clean TiN(100), reaction MoCl5 → MoCl5* (between the inhibitors) at a full inhibitor layer of benzenethiol (bound by PhSH → C6H5S* + ½ H2; 2.8 per nm²), 1.78 nm² cell, gas at 10 Pa by transition-state theory on optB88-vdW//r2SCAN+rVV10 (remark: not checked against measurements; a lower path may exist; from a constrained structure, not a true saddle; the inhibitors move aside, over an unknown barrier; the product can fall back, so it assumes a further step that takes 1 s; the top may be a constrained point on the way into the layer; with estimated vibrations) -> log10 of the net rate per site in s⁻¹, ignoring competing reactions (250 °C) -5.5, log10 of the net rate per site in s⁻¹, ignoring competing reactions (400 °C) -1.5, log10 of the net rate per site in s⁻¹, ignoring competing reactions (550 °C) -1.0